Simulation summary

Compound  Case  Theory  Remark  Result
the reaction (MeCp)* → cyclo[C(CH2)CHCHCHCH]* + H* on Ir(211)  -  harmonic transition-state theory on RPBE//rev-vdW-DF2  -  log10(k$_1$/s⁻¹), forward step, T = 200 °C 7.9; log10(k$_1$/s⁻¹), forward step, T = 300 °C 8.9; log10(k$_1$/s⁻¹), forward step, T = 400 °C 9.6; common logarithm of the rate constant of the back reaction in s⁻¹ per site, at 300 °C and unit coverages 5.7
the reaction Mo(CH2CHCHCH2)2* → Mo(CH2CHCHCH2)(CH2CHCCH2)* + H* on Mo(110)  -  harmonic transition-state theory on rev-vdW-DF2  this method missed its lab check on barriers; the barrier may be far too high, as the path may not begin at the reactant's lowest pose  log10(k$_1$/s⁻¹), forward step, T = 200 °C 3.6; log10(k$_1$/s⁻¹), forward step, T = 300 °C 5.3; log10(k$_1$/s⁻¹), forward step, T = 400 °C 6.5; common logarithm of the rate constant of the back reaction in s⁻¹ per site, at 300 °C and unit coverages 2.0
H transfer from CH$_3$CH$_2$OH* to hfac* to form Hhfac* and CH$_3$CH$_2$O* on the Ru(0001) surface  Hhfac: hexafluoroacetylacetone (enol), hfac: hexafluoroacetylacetonate  harmonic transition-state theory on RPBE//rev-vdW-DF2  a lower minimum lies just before the saddle; no saddle was found on the path  log10 of the forward rate constant in s⁻¹ at 200 °C, per site at unit coverages 9.8; log10 of the forward rate constant in s⁻¹ at 300 °C, per site at unit coverages 10.2; log10 of the forward rate constant in s⁻¹ at 400 °C, per site at unit coverages 10.6
surface reaction MoO(NH)(OH)(ads) + H(ads) → MoO(NH)(ads) + H$_2$O(ads) on Mo/N-terminated β-Mo$_2$N(001)  -  harmonic transition-state theory on optB88-vdW//rev-vdW-DF2  the same calculation in rev-vdW-DF2 missed its lab check on barriers  log10 of the forward rate constant in s⁻¹ at 200 °C, per site at unit coverages -0.5; log10 of the forward rate constant in s⁻¹ at 300 °C, per site at unit coverages 2.0; log10 of the forward rate constant in s⁻¹ at 400 °C, per site at unit coverages 3.7; common logarithm of the rate constant of the back reaction in s⁻¹ per site, at 300 °C and unit coverages 7.8
SiHCH₃* → SiCH₃* + H* on Co/Si-terminated CoSi₂(110)  -  harmonic transition-state theory on rev-vdW-DF2  this method missed its lab check on barriers  log10(k$_1$/s⁻¹), forward step, T = 200 °C 11.8; log10(k$_1$/s⁻¹), forward step, T = 300 °C 12.1; log10(k$_1$/s⁻¹), forward step, T = 400 °C 12.3; common logarithm of the rate constant of the back reaction in s⁻¹ per site, at 300 °C and unit coverages 8.6
dissociation of adsorbed AlH$_2$(N(CH$_3$)$_3$) into adsorbed AlH$_2$ and adsorbed N(CH$_3$)$_3$ on Co(0001)  -  harmonic transition-state theory on r²SCAN+rVV10//rev-vdW-DF2  the same calculation in rev-vdW-DF2 missed its lab check on barriers; only an estimate, as no saddle converged; a reactant or product has no intact minimum; further bonds break past the saddle  log10(k$_1$/s⁻¹), forward step, T = 200 °C -1.2; log10(k$_1$/s⁻¹), forward step, T = 300 °C 1.3; log10(k$_1$/s⁻¹), forward step, T = 400 °C 3.0
the reaction cyclo[CCH2CH2CH(O)CHCH2CH2CH]* + O* → cyclo[CCH(O)CH2CH2CCHCH2CH2]* + OH* on Rh(111)  -  harmonic transition-state theory on rev-vdW-DF2  this method missed its lab check on barriers  log10 of the forward rate constant in s⁻¹ at 200 °C, per site at unit coverages 2.6; log10 of the forward rate constant in s⁻¹ at 300 °C, per site at unit coverages 4.5; log10 of the forward rate constant in s⁻¹ at 400 °C, per site at unit coverages 5.8; common logarithm of the rate constant of the back reaction in s⁻¹ per site, at 300 °C and unit coverages 3.0
surface step HCl* + O* → OH* + Cl* over Al/Ni-terminated NiAl(110)  -  harmonic transition-state theory on rev-vdW-DF2  this method missed its lab check on barriers; a lower minimum lies just before the saddle  log10 of the forward rate constant in s⁻¹ at 200 °C, per site at unit coverages 12.5; log10 of the forward rate constant in s⁻¹ at 300 °C, per site at unit coverages 12.3; log10 of the forward rate constant in s⁻¹ at 400 °C, per site at unit coverages 12.1
*AlFI$_3$ → *AlFI$_2$ + *I on Al$_3$Ti(110) (Al-terminated)  -  harmonic transition-state theory on RPBE//rev-vdW-DF2  -  log10(k$_1$/s⁻¹), forward step, T = 200 °C 6.3; log10(k$_1$/s⁻¹), forward step, T = 300 °C 7.4; log10(k$_1$/s⁻¹), forward step, T = 400 °C 8.2; common logarithm of the rate constant of the back reaction in s⁻¹ per site, at 300 °C and unit coverages 1.3